When the aqueous conversion of [Zr(C3H4O3)(OH)2(H2O)3] (distorted pentagonal bipyramidal, singlet, ligand bound by 1 alcohol O and 1 carboxyl O) to [Zr(C3H4O3)(OH)2(H2O)2] (octahedral, singlet, ligand bound by 1 alcohol O and 1 carboxyl O) (balanced by liquid water; ligand, in any protonation state: L-lactate) is calculated with PBE0-D3(BJ)/SMD//B3LYP-D4 with no outer waters (remark: not checked against measurements), the standard free energy change ΔG° at 25 °C is -16.1 kJ mol⁻¹.
When the aqueous conversion of [Fe(C3H7NO2)(OH)(H2O)4]²⁺ (octahedral, sextet, ligand bound by 1 carboxyl O, protonated at amine N) to [Fe(C3H7NO2)(OH)(H2O)3]²⁺ (octahedral, sextet, ligand bound by 2 carboxyl O, protonated at amine N) (balanced by liquid water; ligand, in any protonation state: β-alaninate) is calculated with r2SCAN-D4/SMD//B3LYP-D4 with no outer waters (remark: not checked against measurements), the standard free energy change ΔG° at 25 °C is 0.7 kJ mol⁻¹.
When the aqueous conversion of [Zr(OH)5(H2O)]⁻ (distorted octahedral, singlet) to [Zr(OH)5]⁻ (trigonal bipyramidal, singlet) (balanced by liquid water) is calculated with LC-ωPBE-D3(BJ)/SMD//B3LYP-D4 with no outer waters (remark: not checked against measurements), the standard free energy change ΔG° at 25 °C is -2.6 kJ mol⁻¹.
When the aqueous conversion of [MoO2(H2PO4)(OH)(H2O)2] (distorted octahedral, singlet, ligand bound by 1 phosphoryl O, protonated at phosphoryl O ×2) to [MoO2(H2PO4)(OH)(H2O)] (octahedral, singlet, ligand bound by 2 phosphoryl O, protonated at phosphoryl O ×2) (balanced by liquid water; ligand, in any protonation state: phosphate) is calculated with ωB97M-V/SMD//B3LYP-D4 with no outer waters (remark: not checked against measurements), the standard free energy change ΔG° at 25 °C is 2.3 kJ mol⁻¹.
We ran ωB97M-V/SMD//B3LYP-D4 with no outer waters on the aqueous conversion of [MoO2(C9H6NO)(OH)(H2O)] (distorted octahedral, singlet, ligand bound by 1 phenolic O and 1 ring N) to [MoO3(C9H7NO)] (tetrahedral, singlet, ligand bound by 1 phenolic O, protonated at ring N) (balanced by liquid water; ligand, in any protonation state: 8-hydroxyquinolinate) (remark: not checked against measurements) and found that its standard free energy change ΔG° at 25 °C is 18.5 kJ mol⁻¹.
We ran LC-ωPBE-D3(BJ)/SMD//B3LYP-D4 with no outer waters on the aqueous conversion of [Fe(C4H3O6)(H2O)3] (octahedral, sextet, ligand bound by 1 alcohol O and 2 carboxyl O, protonated at alcohol O) to [Fe(C4H4O6)(OH)(H2O)4] (octahedral, sextet, ligand bound by 1 carboxyl O, protonated at alcohol O ×2) (balanced by liquid water; ligand, in any protonation state: L-tartrate) (remark: not checked against measurements) and found that its standard free energy change ΔG° at 25 °C is 39.5 kJ mol⁻¹.
We ran LC-ωPBE-D3(BJ)/SMD//B3LYP-D4 with no outer waters on the aqueous conversion of [In(C7H6N2)(OH)(H2O)4]²⁺ (octahedral, singlet, ligand bound by 1 ring N, protonated at ring N) to [In(C7H6N2)(OH)(H2O)5]²⁺ (pentagonal bipyramidal, singlet, ligand bound by 1 ring N, protonated at ring N) (balanced by liquid water; ligand, in any protonation state: benzimidazole) (remark: not checked against measurements) and found that its standard free energy change ΔG° at 25 °C is 24.5 kJ mol⁻¹.
When the aqueous conversion of C3H6NO2S⁻ (singlet, protonated at thiol S) to C3H6NO2S⁻ (singlet, protonated at amine N) (ligand, in any protonation state: L-cysteinate) is calculated with PBE0-D3(BJ)/SMD//B3LYP-D4 with no outer waters (remark: not checked against measurements), the standard free energy change ΔG° at 25 °C is 19.1 kJ mol⁻¹.
When the aqueous conversion of [Ge(C6H5O7)(OH)2(H2O)]⁻ (octahedral, singlet, ligand bound by 1 alcohol O and 2 carboxyl O, protonated at carboxyl O) to [Ge(C6H6O7)(OH)3]⁻ (trigonal bipyramidal, singlet, ligand bound by 1 alcohol O and 1 carboxyl O, protonated at carboxyl O ×2) (balanced by liquid water; ligand, in any protonation state: citrate) is calculated with PBE0-D3(BJ)/SMD//B3LYP-D4 with no outer waters (remark: not checked against measurements), the standard free energy change ΔG° at 25 °C is 5.2 kJ mol⁻¹.
When the aqueous conversion of [Co(C2O4)2(H2O)2]²⁻ (octahedral, quartet, ligand bound by 4 carboxyl O) to [Co(C2O4)2(H2O)3]²⁻ (octahedral, quartet, ligand bound by 3 carboxyl O) (balanced by liquid water; ligand, in any protonation state: oxalate) is calculated with r2SCAN-D4/SMD//B3LYP-D4 with no outer waters (remark: not checked against measurements), the standard free energy change ΔG° at 25 °C is 26.2 kJ mol⁻¹.
We ran PBE0-D3(BJ)/SMD//B3LYP-D4 with no outer waters on the aqueous conversion of [Si(C2H4NO2)(OH)5]²⁻ (octahedral, singlet, ligand bound by 1 amine N) to [SiO2(C2H4NO2)(OH)]²⁻ (tetrahedral, singlet, ligand bound by 1 amine N) (balanced by liquid water; ligand, in any protonation state: glycinate) (remark: not checked against measurements) and found that its standard free energy change ΔG° at 25 °C is -0.1 kJ mol⁻¹.
When the aqueous conversion of [Si(C4H4O5)(OH)2(H2O)] (trigonal bipyramidal, singlet, ligand bound by 1 alcohol O and 1 carboxyl O, protonated at carboxyl O) to [Si(C4H4O5)(OH)2] (tetrahedral, singlet, ligand bound by 1 alcohol O and 1 carboxyl O, protonated at carboxyl O) (balanced by liquid water; ligand, in any protonation state: L-malate) is calculated with PBE0-D3(BJ)/SMD//B3LYP-D4 with no outer waters (remark: not checked against measurements), the standard free energy change ΔG° at 25 °C is -6.4 kJ mol⁻¹.
We ran r2SCAN-D4/SMD//B3LYP-D4 with no outer waters on the aqueous conversion of [Cu(C4H13N3)(H2O)2]²⁺ (square pyramidal, doublet, ligand bound by 3 amine N) to [Cu(C4H13N3)(H2O)3]²⁺ (octahedral, doublet, ligand bound by 3 amine N) (balanced by liquid water; ligand, in any protonation state: diethylenetriamine) (remark: not checked against measurements) and found that its standard free energy change ΔG° at 25 °C is 5.8 kJ mol⁻¹.
We ran LC-ωPBE-D3(BJ)/SMD//B3LYP-D4 with no outer waters on the aqueous conversion of [Cu(C3H4N2)(H2O)4]²⁺ (square pyramidal, doublet, ligand bound by 1 ring N, protonated at ring N) to [Cu(C3H4N2)(H2O)5]²⁺ (octahedral, doublet, ligand bound by 1 ring N, protonated at ring N) (balanced by liquid water; ligand, in any protonation state: imidazole) (remark: not checked against measurements) and found that its standard free energy change ΔG° at 25 °C is 5.8 kJ mol⁻¹.
We ran LC-ωPBE-D3(BJ)/SMD//B3LYP-D4 with no outer waters on the aqueous conversion of [Co(C3H4N2)(H2O)5]²⁺ (octahedral, quartet, ligand bound by 1 ring N, protonated at ring N) to [Co(C3H4N2)(H2O)4]²⁺ (trigonal bipyramidal, quartet, ligand bound by 1 ring N, protonated at ring N) (balanced by liquid water; ligand, in any protonation state: pyrazole) (remark: not checked against measurements) and found that its standard free energy change ΔG° at 25 °C is 20.5 kJ mol⁻¹.
We ran r2SCAN-D4/SMD//B3LYP-D4 with no outer waters on the aqueous conversion of [Cu(CHO2)(H2O)5]⁺ (octahedral, doublet, ligand bound by 1 carboxyl O) to [Cu(CHO2)(H2O)3]⁺ (square planar, doublet, ligand bound by 1 carboxyl O) (balanced by liquid water; ligand, in any protonation state: formate) (remark: not checked against measurements) and found that its standard free energy change ΔG° at 25 °C is 13.4 kJ mol⁻¹.
When the aqueous conversion of [Zr(C2O4)2(H2O)4] (square antiprismatic, singlet, ligand bound by 4 carboxyl O) to [Zr(C2O4)2(H2O)3] (capped octahedral, singlet, ligand bound by 4 carboxyl O) (balanced by liquid water; ligand, in any protonation state: oxalate) is calculated with r2SCAN-D4/SMD//B3LYP-D4 with no outer waters (remark: not checked against measurements), the standard free energy change ΔG° at 25 °C is 11.1 kJ mol⁻¹.
We ran LC-ωPBE-D3(BJ)/SMD//B3LYP-D4 with no outer waters on the aqueous conversion of [Ca(C2O4)(H2O)6] (dodecahedral, singlet, ligand bound by 2 carboxyl O) to [Ca(C2O4)(H2O)4] (octahedral, singlet, ligand bound by 2 carboxyl O) (balanced by liquid water; ligand, in any protonation state: oxalate) (remark: not checked against measurements) and found that its standard free energy change ΔG° at 25 °C is -9.7 kJ mol⁻¹.
We ran ωB97M-V/SMD//B3LYP-D4 with no outer waters on the aqueous conversion of [NbOCl(OH)4]²⁻ (distorted octahedral, singlet) to [NbO2Cl(OH)2]²⁻ (trigonal bipyramidal, singlet) (balanced by liquid water) (remark: not checked against measurements) and found that its standard free energy change ΔG° at 25 °C is 11.9 kJ mol⁻¹.
When the aqueous conversion of [Sn(C2H8NO)(OH)(H2O)3]²⁺ (roughly square pyramidal, singlet, ligand bound by 1 alcohol OH, protonated at amine N and coordinated alcohol O) to [Sn(C2H8NO)(OH)(H2O)2]²⁺ (seesaw, singlet, ligand bound by 1 alcohol OH, protonated at amine N and coordinated alcohol O) (balanced by liquid water; ligand, in any protonation state: ethanolamine) is calculated with PBE0-D3(BJ)/SMD//B3LYP-D4 with no outer waters (remark: not checked against measurements), the standard free energy change ΔG° at 25 °C is 0.8 kJ mol⁻¹.
We ran PBE0-D3(BJ)/SMD//B3LYP-D4 with no outer waters on the aqueous-phase transformation of the distorted octahedral complex [TiF2(OH)2(H2O)2] into the trigonal bipyramidal complex [TiF2(OH)2(H2O)] (both singlets) (balanced by liquid water) (remark: not checked against measurements) and found that its standard free energy change ΔG° at 25 °C is 1.2 kJ mol⁻¹.
We ran PBE0-D3(BJ)/SMD//B3LYP-D4 with no outer waters on the aqueous conversion of [Cu(C2H4NO2)(H2O)4]⁺ (octahedral, doublet, ligand bound by 1 amine N and 1 carboxyl O) to [Cu(C2H4NO2)(H2O)2]⁺ (square planar, doublet, ligand bound by 1 amine N and 1 carboxyl O) (balanced by liquid water; ligand, in any protonation state: glycinate) (remark: not checked against measurements) and found that its standard free energy change ΔG° at 25 °C is 0.1 kJ mol⁻¹.
When the aqueous conversion of [CoCl2(OH)(H2O)2]⁻ (trigonal bipyramidal, quartet) to [CoCl2(OH)(H2O)]⁻ (tetrahedral, quartet) (balanced by liquid water) is calculated with PBE0-D3(BJ)/SMD//B3LYP-D4 with no outer waters (remark: not checked against measurements), the standard free energy change ΔG° at 25 °C is -17.0 kJ mol⁻¹.
We ran ωB97M-V/SMD//B3LYP-D4 with no outer waters on the aqueous conversion of [Cu(H2P2O7)(H2O)5] (octahedral, doublet, ligand bound by 1 phosphoryl O, protonated at phosphoryl O ×2) to [Cu(H2P2O7)(H2O)3] (square pyramidal, doublet, ligand bound by 2 phosphoryl O, protonated at phosphoryl O ×2) (balanced by liquid water; ligand, in any protonation state: pyrophosphate) (remark: not checked against measurements) and found that its standard free energy change ΔG° at 25 °C is -13.2 kJ mol⁻¹.